First-principles data

amorphous SiO2 after drying, with 1.4 free OH/nm² and exposed, strained Si centers, C atom (in C2H4O; bonded to H, O and C, and to O of the surface) of reacted MeCHO (inserted into a surface Si-O bond), areal coverage of 0.69 per square nanometer by r2SCAN ΔSCF on r2SCAN+rVV10 geometries (remark: not checked against measurements; one small patch, and a learned potential made the glass; the surface is metastable, as it has a lower form; other products may be lower) → core-level C 1s binding-energy shift (relative to C bonded to H, O and C in gaseous MeCHO) -0.14 eV, initial-state part of the C 1s shift (relative to C bonded to H, O and C in gaseous MeCHO) 1.29 eV, final-state (screening) part of the C 1s shift (relative to C bonded to H, O and C in gaseous MeCHO) -1.43 eV
otherwise clean Si(001)-2×1, reaction CH3* + H* → CH4(g) (recombinative desorption) at neighbouring atoms of two dimers in one row (Si-CH3 and Si-H), 2.36 nm² cell by HSE06-D3(BJ)//r2SCAN+rVV10 (remark: r2SCAN+rVV10 missed its lab check on barriers) → activation energy barrier (Ea) 2.83 eV, reverse activation barrier measured from the adsorbed final state 1.39 eV
decomposition CH2CH* → CH2C* + H* over Ni-terminated δ-Ni2Si(100), indexed with b < a < c by rev-vdW-DF2 (remark: this method missed its lab check) → ETS − EIS, with the adsorbed reactant as initial state 0.90 eV
CH4 adsorbate on chlorinated P2_1/c HfO2(-111), 2.3 terminal and 6.9 bridging Cl nm⁻², 0.76 intact molecules per nm² by ωB97M-V//r2SCAN+rVV10 (remark: not checked against measurements) → adsorption energy (negative if bound) -0.18 eV
fcc metallic silver, vacancy next to a substitutional Pd dopant (V_{Ag}–Pd_{Ag}), in the lowest-energy configuration along its migration path by DFT-PBEsol (remark: a rival form or path lies close; this method missed its lab check) → lowest eigenvalue of the elastic dipole tensor (positive for lattice expansion) -5.9 eV, intermediate principal elastic dipole component (sign convention: positive = expansive) -5.8 eV, maximum eigenvalue of the elastic dipole tensor Pij (positive = expansive) -5.8 eV
Zr3Te in #82, at the r2SCAN equilibrium geometry by DFT-r2SCAN → average Fermi velocity 1.75 ×10⁵ m/s
gas-phase ion-pair formation e⁻ + GeMe2(NH2)2 → GeMe2(NH2)⁺ + NH2⁻ + e⁻ by PBE0-D3(BJ)//ωB97X-D3(BJ) (remark: not checked against measurements) → thermodynamic energy threshold E_thr at 0 K 9.00 eV
Σ9 (110) twist grain boundary in bcc Nb by DFT-r2SCAN (remark: not checked against measurements) → work of decohesion to relaxed, pristine free surfaces 3.89 J/m^2, work of separation of the perfect crystal along the grain boundary planes 4.45 J/m^2
Bi single atom on pristine 1T-phase PtSe2 monolayer, free-standing by rev-vdW-DF2 on r2SCAN+rVV10 geometries (remark: not checked against measurements) → energy barrier for passing through the monolayer from the landing site 2.42 eV
pentatungsten trisilicide (W5Si3) in #140, off-center Cl on W's site, tungsten site at Wyckoff position 4b by DFT-r2SCAN → ΔV_rel, 192-site supercell 2.5 Å³, nearest defect atom–W distance 2.35 Å, displacement of the Cl defect atom from its site center 0.91 Å, net atomic charge of the Cl defect atom from Bader analysis -0.82 e
gaseous GeCl2(NCMe)⁺, doublet, cation of: (acetonitrile)dichlorogermanium by ωB97X-D3(BJ) → distance from the germanium centre to a ligand chlorine atom 2.099 Å, R_Ge–N 1.982 Å, Cl-Ge-Cl bond angle 115 deg, Cl–Ge–N valence angle 101 deg
otherwise clean (11-20)-oriented GaN surface, reaction NH3(g) + C2H5* → NH2* + C2H6(g) (exchange with a surface group; the molecule's H atom bonds to the surface group's C atom, and the rest of the molecule stays on the surface) at a surface Ga atom, N-H at a neighbouring site, 1.14 nm² periodic surface cell by HSE06-D3(BJ)//r2SCAN+rVV10 (remark: not checked against measurements) → adsorption energy before reaction, E(adsorbed) − E(separated) -1.46 eV, reaction energy from separated reactants to separated products -0.44 eV, reaction energy from separated reactants to adsorbed products, before desorption -0.87 eV, energy of desorption of the gaseous product 0.43 eV
titanium (Ti) in #194, tensile axis ∥ [0001], all other σij = 0 by DFT-PBEsol (remark: the same calculation in r2SCAN missed its lab check; in r2SCAN the structure is unstable, or nearly so, even before it's strained; another distortion may set in much earlier; sensitive to the electronic smearing; earlier instabilities weren't tested) → ideal strength in tension (first peak of the true stress vs. strain curve) 25.8 GPa
a-InGaZnO4 cooled at a rate of 270 × 10¹² K/s, Zn atom (bonded to 4 O; 3.79 Å from the defect) at an O vacancy (charge 0; the missing O was bonded to 2 In and 1 Ga; nearest metals In at 1.7 Å, In at 1.8 Å, Ga at 2.4 Å, Ga at 3.5 Å and In at 3.7 Å) by DFT-r2SCAN (remark: such values missed their lab check; a learned potential made the glass; includes a lasting rearrangement of the glass) → zinc-67 quadrupolar coupling C_Q 20.7 MHz, quadrupole asymmetry parameter η 0.39
the gas-phase reaction TaCl5 + H2 → TaHCl4 + HCl by transition-state theory on CCSD(T)//PBE0-D3(BJ) (remark: not checked against measurements) → log10(k′/s⁻¹), with k′ the pseudo-first-order rate constant at 100 Pa co-reactant and 200 °C -9.1, log10(k′/s⁻¹), with k′ the pseudo-first-order rate constant at 100 Pa co-reactant and 300 °C -6.8, log10(k′/s⁻¹), with k′ the pseudo-first-order rate constant at 100 Pa co-reactant and 400 °C -5.1
cadmium(II) telluride (CdTe) in #216, Be on Cd's site at the coherent twin boundary on (111), twinned by rotation, not reflection, net charge 0 by HSE06 on r2SCAN geometries (remark: not checked against measurements) → segregation energy at the site closest to the fault plane (negative = bound) 0.019 eV, minimum segregation energy among sites near the fault, negative if attractive -0.003 eV
Si DB (SiO2≡Si•) near the SiO2/strained Si0.75Ge0.25(110) interface (Si0.75Ge0.25 lattice-matched to Si), 1.4 Å into the amorphous SiO2 from interface 1, total charge 0, reaction: Si-H → bare Si + H on a nearby anion by DFT-r2SCAN (remark: one path at one site in one model; only H's modes are counted; the same calculation in HSE06 missed its lab check) → vibrational zero-point term in the forward activation barrier for ¹H -0.080 eV, zero-point energy contribution to the forward reaction barrier for deuterium -0.057 eV, zero-point shift of the backward barrier, protium -0.163 eV, zero-point shift of the backward barrier, ²H -0.115 eV, ZPE correction to the reaction energy (H) 0.083 eV, change in reaction energy due to zero-point energy, deuterated 0.059 eV
Ba-substituted perovskite SrTiO3 (3 Ba on Sr sites per 4 formula units), lowest arrangement found, (001) film clamped to the lattice of SrVO3, space group P4mm, pseudocubic axes a ≤ b by r2SCAN+rVV10 (remark: not checked against measurements; functionals give different forms of the perovskite cell; for one orientation of the dopants; omits the quantum motion that keeps real SrTiO3 non-polar; includes local shifts around the defects) → average polar displacement of Ti along a 0.000 Å, average polar displacement of Ti along b 0.000 Å, mean polar off-centring of titanium along the c axis 0.280 Å
Mo(110) with adsorbed CH3C(O)2CHC(CH3)O by r2SCAN+rVV10//rev-vdW-DF2 (remark: the same calculation in rev-vdW-DF2 missed its lab check) → formation energy E_f with respect to gaseous CH4, H2O and H2 2.00 eV
the gas-phase ion-pair formation e⁻ + TiO(OH) → Ti(OH)⁺ + O⁻ + e⁻ by r2SCAN-D4//ωB97X-D3(BJ) (remark: not checked against measurements; an electronic state is unsure) → thermodynamic energy threshold E_thr at 0 K 11.99 eV
Hf0.5Zr0.5O2:Ca (6.25 cat%) in the monoclinic P21/c phase with compensating V_O on 3.12% of sites, epitaxial constraint: polar phase (001), biaxial strain +2%, orientation of lowest energy for this phase, 1 SQS, Hf15Zr15Ca2O62 by r2SCAN+rVV10 → mass density 7.577 g/cm3, ω_eff of the polar phonons 343 cm-1
gas-phase reaction AlBrI2 → AlI2 + Br by CCSD(T)//PBE0-D3(BJ) (remark: not checked against measurements) → enthalpy of reaction at 298 K 401.1 kJ mol⁻¹
one excess Al atom in hydrogenated a-SiN at 20 at.% H, q = +1, cell-to-cell mean by DFT-r2SCAN (remark: the glass is a bond-switching model) → Bader net charge qB of Al at the top of the migration barrier 1.21 e, total magnetisation at the diffusion saddle point 0 Bohr magnetons, Al nearest-neighbor distance at the top of the migration barrier 1.96 Å, glass strain energy at the top of the migration barrier 1.85 eV
the gas-phase reaction GeMe3(NHEt) → GeMe3(NH2) + C2H4 by ωB97M(2)//PBE0-D3(BJ) (remark: not checked against measurements) → enthalpy of reaction at 298 K 67.3 kJ mol⁻¹
single V atom on free-standing graphene with a C monovacancy by RPBE on r2SCAN+rVV10 geometries (remark: the same calculation in r2SCAN+rVV10 missed its lab check) → depth of the deepest binding site below the free-atom energy (positive if bound) 6.70 eV, saddle-point energy for permeation relative to the free atom -3.56 eV, energy change from an adatom on the pristine sheet to the most stable site -6.05 eV, ETS for penetration vs. adatom on the pristine sheet -2.91 eV
aqueous reaction with reactants SiF(OH)2(CH3) and HF and products CH4 and SiF2(OH)2, 1 M undissociated species in pure water, implicit solvent only by LC-ωPBE-D3(BJ)/SMD//B3LYP-D4 (remark: checked against only a few measurements; the continuum hydrates HF too weakly) → ΔG_rxn at 25 °C -116.3 kJ mol⁻¹
SiClBr⁻ formation by electron attachment to gas-phase SiOClBr with loss of a neutral oxygen atom by B2GP-PLYP-D3(BJ)//ωB97X-D3(BJ) (remark: not checked against measurements) → thermodynamic energy threshold E_thr at 0 K 4.16 eV
lone Pt atom on a free-standing graphene membrane with a divacancy, 4 of its perimeter carbon atoms being replaced by O, at its final position after adsorption by r2SCAN+rVV10 → Bader charge of Pt -0.11 e, Hirshfeld-partitioned spin magnetization on Pt 0.00 Bohr magnetons, total magnetisation 0 Bohr magnetons, nearest-neighbour Pt–C distance 2.02 Å
e + ZnCl(NH2) → Cl + Zn(NH2)+ + 2e (dissociative ionization, gas phase) by r2SCAN-D4//ωB97X-D3(BJ) (remark: not checked against measurements) → thermodynamic energy threshold E_thr at 0 K 12.70 eV
Sr-substituted polar orthorhombic Hf0.5Zr0.5O2 with Sr on 3.12% of cation sites and 1.56% of the O sites vacant to compensate it, (111) film, -1% biaxial strain, Zr16Hf15SrO63 SQS cell, single domain, axis 1 = long axis, axis 3 ∥ P (fluorite reference) by DFT-PBEsol (remark: not checked against measurements) → stiffness coefficient C11 382 GPa, stiffness coefficient C22 369 GPa, stiffness coefficient C33 362 GPa, stiffness coefficient C23 125 GPa, stiffness coefficient C13 124 GPa, stiffness coefficient C12 155 GPa
Ti at the Σ3 (111)[1-10] symmetric tilt grain boundary (coherent twin) in fcc Ir, substituting for Ir, 1.3 solute atoms per nm² by r2SCAN + Landauer transport (remark: this method missed its lab check on pure metals' clean boundaries; may not be converged) → solute-induced increase in specific grain boundary resistance 0.0937 fΩ m², specific resistance 0.192 fΩ m², average reflection probability R 26.6 %, Landauer conductance divided by cross-sectional area 1.389 ×10¹⁵ S/m²
reaction Mo((CH3)3CN)(NH)* → Mo((CH3)3CN)N* + H* on Mo/N-terminated β-Mo2N(001) by optB88-vdW//rev-vdW-DF2 (remark: this method puts whole depositions too far uphill; the program warned about an electronic state) → reaction energy with each species adsorbed separately 0.51 eV